Simulation summary

intermetallic Y3MgCu2 (P4/mmm, #123)
functional: DFT (r2SCAN)
volume: 23.2 Å³ per atom

BaSr7MnTi7O24 (R3m)
functional: r²SCAN+U
log moment slope with log volume: 0.43
hydrostatic bulk modulus: 174 GPa